Calculated properties

PtV2S6 (C2/m)
functional: rVV10
remark: without LO-TO splitting
highest zone-center phonon: 398 cm⁻¹

DyNi2Pb (Fm-3m)
functional: HSE
magnetic moment: 1.44 μB per atom

Rb4Te3Se (Pm), +1.5% biaxial strain in the (001) plane
functional: GGA-PBEsol
electron effective mass: 0.60 electron masses

Ga3In3As4Sb2 (P3m1)
functional: PET-OMAD-S (machine-learned potential)
shear modulus (Hill average): 18.27 GPa
Young's modulus (Hill average): 48.90 GPa
elastic constant C11: 79.19 GPa
elastic constant C12: 33.19 GPa
elastic constant C13: 32.11 GPa
elastic constant C33: 103.4 GPa